Calculated properties

Crystal, Symmetry, Theory, Calculated bandgap energy [eV]
LiVTe2, P-3m1, r²SCAN, 0.00